Calculated properties

Calculations on the surface step CH3CCH* + O* → CH2CCH* + OH* on the (110) face of molybdenum with optB88-vdW//rev-vdW-DF2 (remark: not checked against measurements) yield a reaction energy (each species adsorbed separately) of 1.28 eV.
Calculations on CH3C(CH2)OH* → CH3C(CH)OH* + H* on Rh(111) with optB88-vdW//rev-vdW-DF2 (remark: not checked against measurements) yield a reaction energy (each species adsorbed separately) of -0.04 eV.
With rev-vdW-DF2//r2SCAN+rVV10, we obtain for the reaction HfCl4 → HfCl3* + Cl* at a full inhibitor layer of HCOOH (bound by HCOOH → CHO2* + ½ H2; 7.6 per nm²), less one molecule per cell, on clean ruthenium (0001) surface (supercell area of 1.57 nm²) (remark: not checked against measurements; the inhibitors move aside, over an unknown barrier) a reaction energy (from the separated reactants to the adsorbed products) of -0.40 eV.
Calculations on the reaction EtSH → SEt* + H* (by S-H scission, opening one of the surface's Si-O bonds; EtSH = ethanethiol) on amorphous SiO2 surface with an OH density of 4.1 nm⁻² (supercell area of 1.45 nm²) with ωB97M-V//r2SCAN+rVV10 (remark: not checked against measurements; one patch of a glass that a learned potential made; the slab has a lower form) yield a reaction energy (from the separated reactants to the adsorbed products) of 0.02 eV.
Calculations on the reaction Al(iPr-amd)(C2H5)* → Al(iPr-amd)* + C2H5* on Al/Co-terminated CoAl(110) (iPr-amd: N,N'-diisopropylacetamidinate) with r2SCAN+rVV10//rev-vdW-DF2 (remark: this method puts whole depositions too far uphill; the slab's lower magnetic state isn't used) yield a reaction energy (each species adsorbed separately) of -0.64 eV.
Calculations on the etch step PF3(g) → F (on 2 Mg) + PF2 (on 2 Mg and 1 O) (PF3 breaking its P-F bond) on clean (100) facet of MgO (in-plane cell area of 1.41 nm²) with HSE06-D3(BJ)//r2SCAN+rVV10 (remark: not checked against measurements; the product is barely a minimum) yield a reaction energy (from the separated reactants to the product) of -0.35 eV.
Calculations on the reaction O-H* + Ru(C6H6)(chd) → O-Ru(chd)(C6H6·H)* (Ru(C6H6)(chd) = (benzene)(1,3-cyclohexadiene)ruthenium) on amorphous HfO2 surface with an OH density of 6.7 nm⁻² (supercell area of 1.19 nm²) with ωB97M-V//r2SCAN+rVV10 (remark: not checked against measurements; one patch of a glass that a learned potential made) yield a reaction energy (from the separated reactants to the adsorbed products, with the surface annealed) of -0.23 eV.